Calculated properties

LiMnF3 (R3c) by r2SCAN+U -> magnetic moment per atom 0.00 Bohr magnetons per atom
ScTiPd3 (I4mm) by r2SCAN meta-GGA -> magnetic moment per atom 0.00 Bohr magnetons per atom
BaCu2SnSe4 (barium copper tin selenide) (#40) by r2SCAN+rVV10 -> magnetic moment per atom 0.00 Bohr magnetons per atom
Rb3KAu4Zn4 (#164) by r2SCAN meta-GGA -> magnetic moment per atom 0.00 Bohr magnetons per atom
ReAlSi (#107) by r2SCAN+rVV10 -> magnetic moment per atom 0.00 Bohr magnetons per atom
ZnInAl3As4Se (#8) by HSE06 hybrid DFT -> magnetic moment per atom 0.00 Bohr magnetons per atom
SnTa2O6 (P2/c) by r2SCAN meta-GGA -> magnetic moment per atom 0.00 Bohr magnetons per atom
KCa3GaAl2Ge3O14 (#1) by r2SCAN+rVV10 -> magnetic moment per atom 0.00 Bohr magnetons per atom